According to r2SCAN, Pt$_5$RhMo$_2$ (space group Amm2) has a rhodium electric field gradient (V$_{zz}$) of 2.46 ×10²¹ V/m² and an electric field gradient asymmetry η at the rhodium nucleus of 0.67.

According to r2SCAN, Au$_2$LaGe$_3$ (space group I4/mmm) has a lanthanum electric field gradient (V$_{zz}$) of 0.34 ×10²¹ V/m², an electric field gradient asymmetry η at the lanthanum nucleus of 0.00, an unsigned quadrupole coupling constant (QCC) of La of 1.70 MHz and a max. NQR freq. (La) of 0.365 MHz.

At the r2SCAN level, tetragonal ErPO$_4$ shows a phosphorus electric field gradient (V$_{zz}$) of -0.89 ×10²¹ V/m², an electric field gradient asymmetry η at the phosphorus nucleus of 0.00, an oxygen electric field gradient (V$_{zz}$) of 9.02 ×10²¹ V/m², an electric field gradient asymmetry η at the oxygen nucleus of 0.15, an unsigned quadrupole coupling constant (QCC) of O of 5.58 MHz and a max. NQR freq. (O) of 1.67 MHz.

At the r2SCAN+rVV10 level, WAs$_2$O$_8$ (space group C2/m) shows a tungsten electric field gradient (V$_{zz}$) of 4.39 ×10²¹ V/m² and an electric field gradient asymmetry η at the tungsten nucleus of 0.03.

At the r2SCAN level, CuCoYGe$_2$ (space group I$\bar{4}$m2) shows an yttrium electric field gradient (V$_{zz}$) of 0.12 ×10²¹ V/m², an electric field gradient asymmetry η at the yttrium nucleus of 0.00, a cobalt electric field gradient (V$_{zz}$) of -3.45 ×10²¹ V/m², an electric field gradient asymmetry η at the cobalt nucleus of 0.00, an unsigned quadrupole coupling constant (QCC) of Co of 35.1 MHz and a max. NQR freq. (Co) of 7.51 MHz.

According to r2SCAN+U, NdCu3Fe4O12 (space group Im-3) has a neodymium electric field gradient (V$_{zz}$) of 0.00 ×10²¹ V/m², a copper electric field gradient (V$_{zz}$) of -13.5 ×10²¹ V/m², an electric field gradient asymmetry η at the copper nucleus of 0.25, an unsigned quadrupole coupling constant (QCC) of Cu of 71.6 MHz, a max. NQR freq. (Cu) of 36.2 MHz and an iron electric field gradient (V$_{zz}$) of -0.49 ×10²¹ V/m².

According to r2SCAN, ScGeNbO6 (space group P42nm) has a scandium electric field gradient (V$_{zz}$) of 2.81 ×10²¹ V/m², an electric field gradient asymmetry η at the scandium nucleus of 0.20, an unsigned quadrupole coupling constant (QCC) of Sc of 15.0 MHz, a max. NQR freq. (Sc) of 3.20 MHz, a germanium electric field gradient (V$_{zz}$) of 3.98 ×10²¹ V/m² and an electric field gradient asymmetry η at the germanium nucleus of 0.41.

At the r2SCAN level, EuSiF$_6$ (space group R$\bar{3}$m) shows a europium electric field gradient (V$_{zz}$) of 1.37 ×10²¹ V/m², an electric field gradient asymmetry η at the europium nucleus of 0.00, an unsigned quadrupole coupling constant (QCC) of Eu of 30.0 MHz, a max. NQR freq. (Eu) of 9.00 MHz, a silicon electric field gradient (V$_{zz}$) of -0.26 ×10²¹ V/m² and an electric field gradient asymmetry η at the silicon nucleus of 0.00.

At the r2SCAN+rVV10 level, C$_{26}$H$_{42}$Si$_2$ (space group P$\bar{1}$) shows a silicon electric field gradient (V$_{zz}$) of 4.53 ×10²¹ V/m² and an electric field gradient asymmetry η at the silicon nucleus of 0.06.

At the r2SCAN level, Ti6CuAl5 (space group Cmmm) shows a copper electric field gradient (V$_{zz}$) of -4.40 ×10²¹ V/m², an electric field gradient asymmetry η at the copper nucleus of 0.13, an unsigned quadrupole coupling constant (QCC) of Cu of 23.4 MHz and a max. NQR freq. (Cu) of 11.7 MHz.

According to r2SCAN, CaSrGe$_3$ (space group Cmcm) has a strontium electric field gradient (V$_{zz}$) of -2.84 ×10²¹ V/m², an electric field gradient asymmetry η at the strontium nucleus of 0.24, an unsigned quadrupole coupling constant (QCC) of Sr of 21.0 MHz, a max. NQR freq. (Sr) of 3.48 MHz, a calcium electric field gradient (V$_{zz}$) of 0.63 ×10²¹ V/m² and an electric field gradient asymmetry η at the calcium nucleus of 0.72.

At the r2SCAN+U level, BaMgNiF6 (space group P-31c) shows a barium electric field gradient (V$_{zz}$) of -8.75 ×10²¹ V/m², an electric field gradient asymmetry η at the barium nucleus of 0.00, an unsigned quadrupole coupling constant (QCC) of Ba of 49.9 MHz, a max. NQR freq. (Ba) of 25.0 MHz, a magnesium electric field gradient (V$_{zz}$) of 0.16 ×10²¹ V/m² and an electric field gradient asymmetry η at the magnesium nucleus of 0.00.

According to r2SCAN+U+rVV10, PdMnCl$_6$ (space group P$\bar{3}$1m) has a manganese electric field gradient (V$_{zz}$) of -1.38 ×10²¹ V/m², an electric field gradient asymmetry η at the manganese nucleus of 0.00, an unsigned quadrupole coupling constant (QCC) of Mn of 11.0 MHz, a max. NQR freq. (Mn) of 3.31 MHz, a chlorine electric field gradient (V$_{zz}$) of 25.9 ×10²¹ V/m² and an electric field gradient asymmetry η at the chlorine nucleus of 0.42.

At the r2SCAN+rVV10 level, IrTl$_2$LiCl$_6$ (space group P$\bar{3}$m1) shows a chlorine electric field gradient (V$_{zz}$) of 17.6 ×10²¹ V/m², an electric field gradient asymmetry η at the chlorine nucleus of 0.11, an unsigned quadrupole coupling constant (QCC) of Cl of 34.7 MHz and a max. NQR freq. (Cl) of 17.4 MHz.

At the r2SCAN+rVV10 level, C$_{10}$H$_5$BrCl$_2$N$_2$ (space group P2$_1$) shows a bromine electric field gradient (V$_{zz}$) of 79.3 ×10²¹ V/m², an electric field gradient asymmetry η at the bromine nucleus of 0.16, an unsigned quadrupole coupling constant (QCC) of Br of 592 MHz and a max. NQR freq. (Br) of 297 MHz.

At the r2SCAN+rVV10 level, SnCuSb$_2$ (space group I$\bar{4}$2d) shows a copper electric field gradient (V$_{zz}$) of 0.26 ×10²¹ V/m², an electric field gradient asymmetry η at the copper nucleus of 0.00, an unsigned quadrupole coupling constant (QCC) of Cu of 1.36 MHz, a max. NQR freq. (Cu) of 0.682 MHz, a tin electric field gradient (V$_{zz}$) of 0.85 ×10²¹ V/m² and an electric field gradient asymmetry η at the tin nucleus of 0.00.